Computed values

Crystal; Space group; System; Functional; Remark; Specific surface energy [J/m^2]
GeRu3O8; Pmmm; (100) surface; r2SCAN; -; 1.29
CdIn; P63/mmc; (21-31) surface; r2SCAN+rVV10; -; 0.59
Cu14Zn9Si3; R3m; (32-51) slab; r2SCAN; -; 1.35
Dy12Pb3SnB4; Im-3m; (100) slab; r2SCAN; -; 1.14
Ti3SnO7; P21/m; (101) slab; r2SCAN; -; 0.74
Ni2GaO4; Fd-3m; (100) surface; r2SCAN; -; 1.29
SrCa3O4; Pm-3m; (110) surface; r2SCAN; -; 1.07
Tl2Ca2O5; C2/m; (110) slab; r2SCAN; -; 0.87
SrHfS2; P63/mmc; (10-11) slab; r2SCAN; -; 0.73
Y3GaN; Pm-3m; (210) slab; r2SCAN; -; 1.46
CaPt3O6; Immm; (001) slab; r2SCAN; -; 1.10
YTcRu; Imma; (110) slab; r2SCAN; -; 2.05
BiScTeO6; P-31c; (0001) slab; r2SCAN; may be polar; 1.90
ScHfAu4; C2/m; (11-1) slab; PBEsol; -; 1.75
CuPt-ordered Ga2AsP; R3m; (01-15) surface; r2SCAN+rVV10; may be polar; 1.20
(Se6)(Te3Se3); R3; (3-2-12) slab; r2SCAN+rVV10; -; 0.24